Computed values

dissociation of adsorbed BHCl into adsorbed BH and Cl on Ni(111) / harmonic transition-state theory on rev-vdW-DF2 (remark: this method missed its lab check on barriers; the saddle has no imaginary mode on a rigid slab) / log₁₀ of the forward rate constant kf (s⁻¹) at 200 °C: 7.5 / log₁₀ of the forward rate constant kf (s⁻¹) at 300 °C: 8.4 / log₁₀ of the forward rate constant kf (s⁻¹) at 400 °C: 9.0 / base-10 logarithm of the per-site reverse rate constant in s⁻¹ at 300 °C and unit coverages: 6.3
dissociation of adsorbed SiH2Cl2 into adsorbed SiHCl2 and H on Mo(321) / harmonic transition-state theory on rev-vdW-DF2 (remark: this method missed its lab check on barriers; it probably has a faster way to split; the saddle is mainly another motion than the bond's breaking; further bonds break past the saddle) / log₁₀ of the forward rate constant kf (s⁻¹) at 200 °C: 12.7 / log₁₀ of the forward rate constant kf (s⁻¹) at 300 °C: 12.7 / log₁₀ of the forward rate constant kf (s⁻¹) at 400 °C: 12.7 / base-10 logarithm of the per-site reverse rate constant in s⁻¹ at 300 °C and unit coverages: -11.8 / log10 of the reactive sticking coefficient at 300 °C: 0.0
the reaction SiHN(CH3)2* → SiN(CH3)2* + H* on Ni/Si-terminated NiSi(111) / harmonic transition-state theory on r²SCAN+rVV10//rev-vdW-DF2 (remark: the same calculation in rev-vdW-DF2 missed its lab check on barriers) / log₁₀ of the forward rate constant kf (s⁻¹) at 200 °C: 7.1 / log₁₀ of the forward rate constant kf (s⁻¹) at 300 °C: 8.2 / log₁₀ of the forward rate constant kf (s⁻¹) at 400 °C: 9.0 / base-10 logarithm of the per-site reverse rate constant in s⁻¹ at 300 °C and unit coverages: 3.8
CH3N(CH3)CH2C(CH3)(O)O + O → CH3N(CH3)CHC(CH3)(O)O + OH reaction with all species adsorbed on Cu(111) / harmonic transition-state theory on r²SCAN+rVV10//rev-vdW-DF2 (remark: the same calculation in rev-vdW-DF2 missed its lab check on barriers) / log10 k_fwd (s⁻¹ per site, unit coverages) at 200 °C: 2.1 / log10 k_fwd (s⁻¹ per site, unit coverages) at 300 °C: 4.2 / log10 k_fwd (s⁻¹ per site, unit coverages) at 400 °C: 5.8 / base-10 logarithm of the per-site reverse rate constant in s⁻¹ at 300 °C and unit coverages: 4.3
reaction Ti(N(CH3)2)Cp(NH)* → Ti(HN(CH3)2)CpN* on N/Ti-terminated TiN(100) / harmonic transition-state theory on r²SCAN+rVV10//rev-vdW-DF2 (remark: the same calculation in rev-vdW-DF2 missed its lab check on barriers; further bonds break past the saddle) / log₁₀ of the forward rate constant kf (s⁻¹) at 200 °C: -11.8 / log₁₀ of the forward rate constant kf (s⁻¹) at 300 °C: -7.4 / log₁₀ of the forward rate constant kf (s⁻¹) at 400 °C: -4.3 / common logarithm of the rate constant of the back reaction in s⁻¹ at 300 °C: 7.2
elementary step CH3* → CH2* + H* over Ir(111) in the presence of 7.8 preadsorbed CH3 species per nm², surface cell area 1.03 nm² / harmonic transition-state theory on rev-vdW-DF2 (remark: this method missed its lab check on clean surfaces' barriers) / log₁₀ of the forward rate constant kf (s⁻¹) at 200 °C: 11.4 / log₁₀ of the forward rate constant kf (s⁻¹) at 300 °C: 11.7 / log₁₀ of the forward rate constant kf (s⁻¹) at 400 °C: 12.0
the reaction Al(CH3)Cl2* → Al(CH3)Cl* + Cl* on Al-terminated RuAl(100) / harmonic transition-state theory on optB88-vdW//rev-vdW-DF2 (remark: the same calculation in rev-vdW-DF2 missed its lab check on barriers) / log₁₀ of the forward rate constant kf (s⁻¹) at 200 °C: 7.9 / log₁₀ of the forward rate constant kf (s⁻¹) at 300 °C: 8.8 / log₁₀ of the forward rate constant kf (s⁻¹) at 400 °C: 9.5 / base-10 logarithm of the per-site reverse rate constant in s⁻¹ at 300 °C and unit coverages: 11.7 / log10 of the reactive sticking coefficient at 300 °C: 0.0
SiH3CH3* -> SiH2CH3* + H* on PtSi(011) with Si termination, in the b < a < c setting / harmonic transition-state theory on optB88-vdW//rev-vdW-DF2 (remark: the same calculation in rev-vdW-DF2 missed its lab check on barriers) / log₁₀ of the forward rate constant kf (s⁻¹) at 200 °C: 7.5 / log₁₀ of the forward rate constant kf (s⁻¹) at 300 °C: 8.2 / log₁₀ of the forward rate constant kf (s⁻¹) at 400 °C: 8.8 / base-10 logarithm of the per-site reverse rate constant in s⁻¹ at 300 °C and unit coverages: -1.9 / log10 of the reactive sticking coefficient at 300 °C: -3.4